Simulation summary

TmCuTe2 (space group No. 156) by r2SCAN+rVV10 (remark: 4f moments left out) → net magnetization 0.00 μB/atom
Li5ReO6 (space group No. 12) by r2SCAN+rVV10 → net magnetization 0.00 μB/atom